We ran LAK on r²SCAN geometries on an In atom (bonded to 5 O at 2.08 to 2.21 Å) in InGaZnO4 in a low-density amorphous state at 5.24 g/cm³ (pristine, quenched model 4) (remark: such values missed their lab check, which had only other elements; a learned potential made the glass) and found that its C_Q(¹¹⁵In) is 284 MHz. We ran HSE06 on r²SCAN geometries on an In atom (neighbours O at 2.12, 2.13, 2.16, 2.18 and 2.34 Å; H at 1.98 Å; nearest metal In at 3.16 Å; 1.98 Å from the defect) at interstitial H (charge -1; as H on metal; nearest metals In at 2.0 Å, In at 2.0 Å, In at 2.7 Å, In at 3.1 Å and In at 3.2 Å) in In-Zn-O in the amorphous phase (In:Zn at. ratio 5:1) (remark: such values missed their lab check, which had only other elements; a learned potential made the glass; usually not the lowest form at this charge; includes a lasting rearrangement of the glass; the sign means little, as η is near 1) and found that its C_Q(¹¹⁵In) is -156 MHz and its η (EFG) is 0.95.